a free-standing (001) slab of polar orthorhombic (Pca21) Hf0.5Zr0.5O2 with 7 cation layers (bulk P ∥ c, alternating Hf/Zr planes, unpassivated, faces labeled by P as cut) was studied in r²SCAN+rVV10 (remark: not checked against measurements; the film left that phase as it relaxed, and what it became depends on the search), where its slab energy in excess of the bulk crystal divided by the total area of both surfaces equals 1.970 J/m2, its ΔE_tot w.r.t. the bulk P21/c phase equals 503.8 meV per cation and its ΔE_vac (P+ surface minus P− surface) equals 0.09 eV.